Computed values

Task: estimate the r²SCAN+rVV10 result for Li2SrSiTe4 in I-42m, no. 121.
Answer: shear modulus μ 15.6 GPa, tensile modulus 40.0 GPa, ν 0.28, crystal density 4.48 g cm⁻³, bulk modulus (K) 29.9 GPa and universal anisotropy factor A_U 0.24

Task: estimate the r²SCAN+U result for Pb2CoWO6 in C2/m, no. 12.
Answer: shear modulus μ 44.2 GPa, tensile modulus 121 GPa, ν 0.37, crystal density 9.78 g cm⁻³, bulk modulus (K) 149 GPa and universal anisotropy factor A_U 0.85

Task: estimate the r²SCAN result for α-NdB3O6.
Answer: shear modulus μ 58.8 GPa, tensile modulus 154 GPa, ν 0.31, crystal density 4.46 g cm⁻³, bulk modulus (K) 127 GPa and universal anisotropy factor A_U 3.7

Task: estimate the r²SCAN result for Cd4BeS5 in I-4, no. 82.
Answer: shear modulus μ 23.1 GPa, tensile modulus 62.2 GPa, ν 0.34, crystal density 4.54 g cm⁻³, bulk modulus (K) 66.3 GPa and universal anisotropy factor A_U 0.90